Computed values

With DFT-r2SCAN, we obtain for FeCo₅Ga₂ (I4/mmm) a near-Fermi-level density of states (DOS, window half-width ≈ 0.4 eV) of 0.607 states/eV per atom, an electron spin polarization in an energy window around E_F of -47.67 % and a maximum site-projected spin moment of 3.069 μB. Calculations on the (10-10) surface of Ge5Si (P-62m) (11.9 Å film, hydrogen-capped) with SevenNet-l3i5 (machine-learned potential) yield an E_surf with the bulk solid and H₂ molecules as reference states of 0.436 J/m². Calculations on the orthorhombic GdAlO₃ (100) surface (10.6 Å thick film) with DFT-r2SCAN yield a surface energy per unit area of 1.66 J/m². With DFT-r2SCAN, we obtain for the (110) surface of Zr2MoCu (P4/mmm) (7.1 Å film) an E_vac − E_F of 4.19 eV. Calculations on a Sn_Ga center (10-fold site) in Sc₃Cu₂Ga₃ (Cmcm) (1-in-18 replacement) with DFT-HSE06 yield a near-Fermi-level density of states (DOS, window half-width ≈ 0.4 eV) of 0.407 states/eV per atom. Calculations on a Mo_Pd center in L12 PdCu₃ (Pm-3m) (1-in-8 replacement) with DFT-PBEsol yield a substitution energy E_sub of 2.19 eV. With DFT-r2SCAN, we obtain for the EuFe₂P₂ (101) surface (I4/mmm) (7.1 Å thick film) a magnetization M of 2.44 μB/atom. Calculations on the GaAl₄N₂P₃ (100) surface (I-4m2) (3.6 Å thick film) with mBEEF (remark: doubtful: it includes the strain energy of another functional's geometry) yield a surface energy per unit area of 0.66 J/m². Calculations on P substituting for O (site 3 of 4) in TiVO4 (P-1) (1 in 24) with DFT-PBEsol yield a net magnetic moment of the simulation cell (spin only) of 5 μB and a maximum site-projected spin moment of 0.732 μB. Calculations on a (001) thin film of Pt₆Cu₅Sb (ca. 12 Å thick, in the ordered crystal's own setting, outermost Cu sites occupied by Au) with SOGGA yield an E_vac − E_F of 5.46 eV. Calculations on a neutral V_Mg center in MgSc₂In (Fm-3m) (32-atom supercell) with TASK yield a near-Fermi-level density of states (DOS, window half-width ≈ 0.4 eV) of 0.693 states/eV per atom. With HSEsol, we obtain for the LaAgCu (110) surface (C2/m) (7.7 Å thick film) a calculated energy gap of 0.00 eV. With r2SCAN+rVV10, we obtain for a Cu_Mn center in MnB (Cmcm) (1-in-12 replacement) a near-Fermi-level density of states (DOS, window half-width ≈ 0.4 eV) of 0.352 states/eV per atom, an electron spin polarization in an energy window around E_F of 3.16 %, a net magnetic moment of the simulation cell (spin only) of 22.88 μB and a maximum site-projected spin moment of 2.313 μB. With DFT-r2SCAN, we obtain for F substituting for H in cubic K2SiH6 (Fm-3m) (1 in 24) a calculated largest gap near E_F of 2.720 eV and a calculated energy separation between the highest filled and lowest empty states of 2.720 eV. With BLYP, we obtain for Ca₃TaN₃ (Cmcm) (remark: doubtful: it includes the strain energy of another functional's geometry) an enthalpy of formation of -1.43 eV per atom. With PBEsol0, we obtain for Ag substituting for Ga (site 1 of 3) in Ga7Te10 (R32) (1 in 14) a calculated largest gap near E_F of 0.971 eV, a net magnetic moment of the simulation cell (spin only) of 0.000 μB and a maximum site-projected spin moment of 0.191 μB.